Simulation summary

compound; symmetry; theory; lowest optical phonon at the zone centre (negative if imaginary) [cm⁻¹]
TiTaSi2; P2/m; PBEsol; -59.34